## rhombohedral LiZnSeH (R-3m)
PET-OMAD-S (machine-learned potential) results
polycrystalline shear modulus in the Voigt-Reuss-Hill approximation: 18.91 GPa
E_VRH: 48.14 GPa
elastic stiffness c11: 77.40 GPa
elastic stiffness c12: 29.43 GPa
elastic stiffness c13: 23.06 GPa
elastic stiffness c33: 36.84 GPa

## tetragonal Ac2HfN2Se2 (I4/mmm)
SevenNet-0 (machine-learned potential) results
polycrystalline shear modulus in the Voigt-Reuss-Hill approximation: 47.60 GPa
E_VRH: 123.7 GPa
elastic stiffness c11: 197.0 GPa
elastic stiffness c12: 97.96 GPa
elastic stiffness c13: 49.95 GPa
elastic stiffness c33: 153.1 GPa

## orthorhombic ordered CdSe0.125Te0.875 (Pmm2)
Stillinger-Weber (force field) results
polycrystalline shear modulus in the Voigt-Reuss-Hill approximation: 20.91 GPa
E_VRH: 54.13 GPa
VRH Poisson's ratio: 0.294
longitudinal wave velocity of the polycrystalline aggregate: 3.499 km s⁻¹
aggregate shear-wave velocity VS: 1.889 km s⁻¹
elastic Debye temperature θD: 195.4 K

## monoclinic Ca2Pt2GaSn3 (Cm)
PET-OMAD-S (machine-learned potential) results
polycrystalline shear modulus in the Voigt-Reuss-Hill approximation: 34.19 GPa
E_VRH: 88.38 GPa
VRH Poisson's ratio: 0.293
longitudinal wave velocity of the polycrystalline aggregate: 3.659 km s⁻¹
aggregate shear-wave velocity VS: 1.981 km s⁻¹
elastic Debye temperature θD: 237.2 K

## cubic titanium (Fd-3m)
SevenNet-l3i5 (machine-learned potential) results
polycrystalline shear modulus in the Voigt-Reuss-Hill approximation: 14.87 GPa
E_VRH: 41.85 GPa
elastic stiffness c11: 93.86 GPa
elastic stiffness c12: 66.11 GPa
elastic stiffness c44: 15.57 GPa
VRH Poisson's ratio: 0.407
measured: Ti (P63/mmc): shear modulus 43.8 GPa (293 K), Poisson's ratio 0.321 (isotropic); Ti (hcp, P63/mmc): Young's modulus 120 GPa

## cubic Zn6InO8 (Fm-3m)
MACE-MPA-0 (machine-learned potential) results
polycrystalline shear modulus in the Voigt-Reuss-Hill approximation: 22.00 GPa
E_VRH: 61.52 GPa
elastic stiffness c11: 136.1 GPa
elastic stiffness c12: 83.06 GPa
elastic stiffness c44: 19.42 GPa
VRH Poisson's ratio: 0.398

## Nb2WMo5 (Imm2)
MACE-MPA-0 (machine-learned potential) results
polycrystalline shear modulus in the Voigt-Reuss-Hill approximation: 101.9 GPa
E_VRH: 273.7 GPa
VRH Poisson's ratio: 0.343
longitudinal wave velocity of the polycrystalline aggregate: 6.284 km s⁻¹
aggregate shear-wave velocity VS: 3.073 km s⁻¹
elastic Debye temperature θD: 405.0 K

## Cs2CeI6 (P-3m1)
GGA-PBEsol results
polycrystalline shear modulus in the Voigt-Reuss-Hill approximation: 3.93 GPa
E_VRH: 10.49 GPa
elastic stiffness c11: 20.91 GPa
elastic stiffness c12: 8.02 GPa
elastic stiffness c13: 5.28 GPa

## orthorhombic SrMg2Zn6 (Immm)
MACE-MPA-0 (machine-learned potential) results
polycrystalline shear modulus in the Voigt-Reuss-Hill approximation: 17.62 GPa
E_VRH: 45.60 GPa
VRH Poisson's ratio: 0.294
longitudinal wave velocity of the polycrystalline aggregate: 3.609 km s⁻¹
aggregate shear-wave velocity VS: 1.950 km s⁻¹
elastic Debye temperature θD: 234.7 K

## hexagonal zinc metatitanate
PET-OMat-S (machine-learned potential) results
polycrystalline shear modulus in the Voigt-Reuss-Hill approximation: 46.06 GPa
E_VRH: 126.6 GPa
elastic stiffness c11: 305.4 GPa
elastic stiffness c12: 152.3 GPa
elastic stiffness c13: 102.7 GPa
elastic stiffness c33: 224.9 GPa

## tetragonal ordered Cd0.25Zn0.75O (P-4m2)
GGA-PBEsol results
polycrystalline shear modulus in the Voigt-Reuss-Hill approximation: 30.58 GPa
E_VRH: 85.27 GPa
elastic stiffness c11: 192.6 GPa
elastic stiffness c12: 82.76 GPa
elastic stiffness c13: 124.9 GPa

## monoclinic Ni4Sn3Sb (C2/m)
SevenNet-l3i5 (machine-learned potential) results
polycrystalline shear modulus in the Voigt-Reuss-Hill approximation: 33.77 GPa
E_VRH: 92.34 GPa
maximum zone-centre phonon frequency ω_max of the modelled cell: 255.7 cm⁻¹
total-energy difference E − E(ordered Pmm2): -4.191 meV atom⁻¹
VRH Poisson's ratio: 0.367
longitudinal wave velocity of the polycrystalline aggregate: 4.356 km s⁻¹

## tetragonal TaMnNi2 (I4/mmm)
PET-OMat-S (machine-learned potential) results
polycrystalline shear modulus in the Voigt-Reuss-Hill approximation: 87.85 GPa
E_VRH: 221.5 GPa
elastic stiffness c11: 216.4 GPa
elastic stiffness c12: 160.8 GPa
elastic stiffness c13: 77.54 GPa
elastic stiffness c33: 323.6 GPa

## orthorhombic HfZr2GeO8 (Cmmm)
r²SCAN results
polycrystalline shear modulus in the Voigt-Reuss-Hill approximation: 111.2 GPa
E_VRH: 286.5 GPa
VRH Poisson's ratio: 0.288
longitudinal wave velocity of the polycrystalline aggregate: 7.554 km s⁻¹
aggregate shear-wave velocity VS: 4.120 km s⁻¹

## trigonal TlPtBiO6 (P312)
MACE-MPA-0 (machine-learned potential) results
polycrystalline shear modulus in the Voigt-Reuss-Hill approximation: 37.39 GPa
E_VRH: 97.80 GPa
elastic stiffness c11: 166.5 GPa
elastic stiffness c12: 78.89 GPa
elastic stiffness c13: 52.98 GPa
elastic stiffness c33: 98.85 GPa

## cubic KBaAs (F-43m)
r²SCAN results
polycrystalline shear modulus in the Voigt-Reuss-Hill approximation: 11.64 GPa
E_VRH: 30.06 GPa
elastic stiffness c11: 44.98 GPa
elastic stiffness c12: 13.59 GPa
elastic stiffness c44: 9.51 GPa

## InGaBi2 (Pmm2)
PET-OMat-S (machine-learned potential) results
remark: doubtful: it relaxed to a cell whose proportions differ from the given one's by over 8%
polycrystalline shear modulus in the Voigt-Reuss-Hill approximation: 10.35 GPa
E_VRH: 28.81 GPa
VRH Poisson's ratio: 0.391
longitudinal wave velocity of the polycrystalline aggregate: 2.578 km s⁻¹
aggregate shear-wave velocity VS: 1.091 km s⁻¹
elastic Debye temperature θD: 119.9 K

## rhombohedral Nb2AuAl3 (R-3m), on the lattice of Nb2NiAl3
MACE-MPA-0 (machine-learned potential) results
polycrystalline shear modulus in the Voigt-Reuss-Hill approximation: 116.7 GPa
E_VRH: 302.7 GPa
elastic stiffness c11: 389.5 GPa
elastic stiffness c12: 136.9 GPa
elastic stiffness c13: 190.6 GPa
elastic stiffness c33: 446.9 GPa

## orthorhombic ordered GaP0.25As0.75 (Amm2)
WC results
polycrystalline shear modulus in the Voigt-Reuss-Hill approximation: 43.72 GPa
E_VRH: 109.8 GPa
VRH Poisson's ratio: 0.256
empirically estimated Vickers hardness: 6.601 GPa
longitudinal wave velocity of the polycrystalline aggregate: 5.181 km s⁻¹

## Cs2HgSnS4 (C2)
MACE-MPA-0 (machine-learned potential) results
polycrystalline shear modulus in the Voigt-Reuss-Hill approximation: 7.06 GPa
E_VRH: 18.70 GPa
VRH Poisson's ratio: 0.324
longitudinal wave velocity of the polycrystalline aggregate: 2.490 km s⁻¹
aggregate shear-wave velocity VS: 1.270 km s⁻¹
elastic Debye temperature θD: 131.0 K

## Mg4PdCu2 (R-3m)
PET-OMat-S (machine-learned potential) results
polycrystalline shear modulus in the Voigt-Reuss-Hill approximation: 28.89 GPa
E_VRH: 74.43 GPa
elastic stiffness c11: 100.7 GPa
elastic stiffness c12: 52.57 GPa
elastic stiffness c13: 32.28 GPa
elastic stiffness c33: 94.31 GPa

## CoNi2Si4 (R-3m), on the lattice of PtNi2Si4
MACE-MPA-0 (machine-learned potential) results
polycrystalline shear modulus in the Voigt-Reuss-Hill approximation: 46.84 GPa
E_VRH: 124.5 GPa
elastic stiffness c11: 176.2 GPa
elastic stiffness c12: 117.9 GPa
elastic stiffness c13: 68.10 GPa
elastic stiffness c33: 231.7 GPa

## tetragonal lead monoselenide (I4/mmm)
rev-vdW-DF2 results
polycrystalline shear modulus in the Voigt-Reuss-Hill approximation: 28.30 GPa
E_VRH: 71.46 GPa
VRH Poisson's ratio: 0.263
measured: PbSe (Fm-3m): shear modulus 25.3 GPa (300 K, ultrasonic pulse-echo), Young's modulus 64.8 GPa, Poisson's ratio 0.29 (300 K, ultrasonic pulse-echo)

## rhombohedral CaCu4P2 (R-3m)
PET-MAD-S 1.6 (machine-learned potential) results
polycrystalline shear modulus in the Voigt-Reuss-Hill approximation: 30.66 GPa
E_VRH: 82.86 GPa
elastic stiffness c11: 185.1 GPa
elastic stiffness c12: 80.50 GPa
elastic stiffness c13: 46.30 GPa
elastic stiffness c33: 138.2 GPa

## tetragonal Re2IrNi3Ga2 (P-4m2)
SevenNet-l3i5 (machine-learned potential) results
remark: doubtful: it relaxed to a cell whose proportions differ from the given one's by over 8%
polycrystalline shear modulus in the Voigt-Reuss-Hill approximation: 42.94 GPa
E_VRH: 121.5 GPa
elastic stiffness c11: 261.4 GPa
elastic stiffness c12: 243.7 GPa
elastic stiffness c13: 204.7 GPa
elastic stiffness c33: 322.5 GPa

## ScNbRuIn (P4mm)
PET-MAD-S 1.6 (machine-learned potential) results
polycrystalline shear modulus in the Voigt-Reuss-Hill approximation: 52.31 GPa
E_VRH: 134.0 GPa
elastic stiffness c11: 219.1 GPa
elastic stiffness c12: 60.97 GPa
elastic stiffness c13: 61.43 GPa
elastic stiffness c33: 133.7 GPa

## MgAs2O6 (P-31m)
vdW-DF2 results
polycrystalline shear modulus in the Voigt-Reuss-Hill approximation: 73.40 GPa
E_VRH: 183.9 GPa
elastic stiffness c11: 296.0 GPa
elastic stiffness c12: 114.1 GPa
elastic stiffness c13: 46.75 GPa

## rhombohedral CdGeCl6 (R-3)
SevenNet-0+D3(BJ) (machine-learned potential) results
polycrystalline shear modulus in the Voigt-Reuss-Hill approximation: 15.38 GPa
E_VRH: 39.48 GPa
elastic stiffness c11: 46.43 GPa
elastic stiffness c12: 17.70 GPa
elastic stiffness c13: 21.22 GPa
elastic stiffness c33: 65.30 GPa

## tetragonal BeAg2SnS4 (I-42m)
r²SCAN results
polycrystalline shear modulus in the Voigt-Reuss-Hill approximation: 22.10 GPa
E_VRH: 59.70 GPa
elastic stiffness c11: 80.19 GPa
elastic stiffness c12: 59.60 GPa
elastic stiffness c13: 55.62 GPa

## orthorhombic Ta3FePt (Cmme)
EAM (force field) results
polycrystalline shear modulus in the Voigt-Reuss-Hill approximation: 40.74 GPa
E_VRH: 113.2 GPa
VRH Poisson's ratio: 0.389
longitudinal wave velocity of the polycrystalline aggregate: 3.699 km s⁻¹
aggregate shear-wave velocity VS: 1.577 km s⁻¹
elastic Debye temperature θD: 210.2 K

## trigonal Cs2CeBr6 (P-3m1)
PET-OMat-S (machine-learned potential) results
polycrystalline shear modulus in the Voigt-Reuss-Hill approximation: 2.89 GPa
E_VRH: 7.67 GPa
elastic stiffness c11: 17.37 GPa
elastic stiffness c12: 6.16 GPa
elastic stiffness c13: 3.13 GPa
elastic stiffness c33: 9.92 GPa

## CaCdAs (C2/m), on the lattice of CaZnAs
GGA-PBEsol results
polycrystalline shear modulus in the Voigt-Reuss-Hill approximation: 16.83 GPa
E_VRH: 47.26 GPa
VRH Poisson's ratio: 0.404
longitudinal wave velocity of the polycrystalline aggregate: 4.271 km s⁻¹
aggregate shear-wave velocity VS: 1.717 km s⁻¹